compound & space group & case & method & remark & surface energy γ [J m-2] & measured \\
\hline
Sc$_4$Se$_3$S(10-11) surface & P-3m1, no. 164 & - & DFT-r2SCAN & - & 0.9 & - \\
scandium tantalum nitride (ScTaN$_2$) & P6$_3$/mmc, no. 194 & (11-28) face & DFT-r2SCAN & - & 2.8 & - \\
calcium yttrium hafnium nitride (CaYHf$_2$N$_4$) & P2/m, no. 10 & (1 0 -1) face & DFT-r2SCAN & - & 1.3 & - \\
SOF$_2$(0 1 0) surface & P2$_1$/c, no. 14 & - & r2SCAN+rVV10 & - & 0.1 & - \\
LaLuO3 & Pnma & (100) surface & DFT-r2SCAN & - & 1.2 & - \\
KBeBAs2 & I-4m2 & (112) surface & r2SCAN+rVV10 & - & 0.3 & - \\
LiLa$_3$Y$_3$Al$_3$Se$_{14}$(1 1 -1) surface & P1, no. 1 & - & r2SCAN+rVV10 & - & 0.8 & - \\
CrVON(1 0 0) surface & Pmm2, no. 25 & - & DFT-r2SCAN & - & 2.0 & - \\
scandium aluminum germanide (Sc$_3$Al$_8$Ge) & Pmmm, no. 47 & (1 1 2) face & DFT-r2SCAN & - & 1.2 & - \\
Sb$_2$Te$_3$(1 0 2) surface & Pnma, no. 62 & - & r2SCAN+rVV10 & - & 0.2 & - \\
chalcopyrite ZnGeSb$_2$(1 0 0) surface & I-42d, no. 122 & - & r2SCAN+rVV10 & - & 0.7 & - \\
YIn7N8 & P3m1 & (21-30) surface & r2SCAN+rVV10 & - & 1.6 & - \\
SiS2 & I-4 & (100) surface & DFT-r2SCAN & - & 0.2 & - \\
lithium platinum silicide (Li$_2$PtSi$_3$) & P6$_3$/mmc, no. 194 & (11-22) face & DFT-r2SCAN & - & 1.1 & - \\
HgZnGeS$_4$(1 0 0) surface & I-4, no. 82 & - & r2SCAN+rVV10 & - & 0.7 & - \\
Tl$_3$In$_3$Se$_2$S$_4$(0 0 1) surface & C2/m, no. 12 & another cut of the same face & DFT-r2SCAN & - & 0.5 & - \\
La2Al3Th2Si3O5 & R-3m & (0001) surface & DFT-r2SCAN & - & 1.0 & - \\
SiO$_2$(1 1 2) surface & Cc, no. 9 & - & DFT-r2SCAN & may be polar & 1.8 & SiO2 (amorphous): mean surface energy = 0.259 J/m² (296 K, heat of solution) \\
chromium aluminum germanide (Cr$_3$Al$_2$Ge$_4$) & Fdd2, no. 43 & (3 1 0) face & DFT-r2SCAN & - & 1.0 & - \\
Ta6InSb & Pm-3 & (111) surface & DFT-r2SCAN & - & 2.1 & - \\
Cr$_9$C$_7$N$_2$(1 9 1) surface & Amm2, no. 38 & without spin polarization & DFT-r2SCAN & - & 3.6 & - \\
Tl$_2$PdAs$_4$Se$_8$(0 1 2) surface & P-1, no. 2 & - & r2SCAN+rVV10 & - & 0.2 & - \\
Ti-Be compound Ti$_2$Be$_{17}$ & R-3m, no. 166 & (01-12) face & DFT-r2SCAN & - & 2.8 & - \\
Sc$_2$SiBSe(11-24) surface & P-6m2, no. 187 & - & DFT-r2SCAN & - & 1.1 & - \\